Computed values

Formula & Space group & System & Theory & out-of-plane displacement of outer terbium atoms (positive away from the slab centre) [Å] \\
\hline
TbCo2Si2 & No. 139 & (1 0 1) face, a half layer of Tb termination above Co & r²SCAN & -0.20 \\